{"compound": "WMn2", "space_group": "Fd-3m", "system": "neutral W-on-Mn antisite, 24-atom cell, W-rich", "method": "SevenNet-0 (machine-learned potential)", "formation energy E_f [eV]": 0.50}
{"compound": "tetragonal Ni₄Au₃", "space_group": "I4/mmm", "system": "(101) face, 8.2 Å thick film", "method": "r2SCAN+rVV10", "WF [eV]": 4.92}
{"compound": "cubic ScFeIrRh", "space_group": "F-43m", "system": "neutral Ir vacancy (VIr), 32-atom host supercell", "method": "DFT (r2SCAN)", "avg. 1NN radial relaxation around the defect (+ outward, − inward) [Å]": -0.076, "maximum host-atom displacement [Å]": 0.186}
{"compound": "Ru2CoNi2Al5", "space_group": "P4/mmm", "system": "Ir substituting for Ru, 1 in 8", "method": "PBEsol+DMFT", "maximum PM-phase persistent d-shell moment [μB]": 0.289, "largest unscreened (instantaneous) d-shell local moment [μB]": 1.365}